First-principles data

Zr2AgZn6 (P6/mmm, No. 191)
functional: SG4
remark: without LO-TO splitting
highest Γ-point phonon frequency: 237 cm-1

CaSe3 (Pc, No. 7), in the unit cell of BaSe3
functional: PET-OMAD-S (machine-learned potential)
remark: without LO-TO splitting
highest Γ-point phonon frequency: 239 cm-1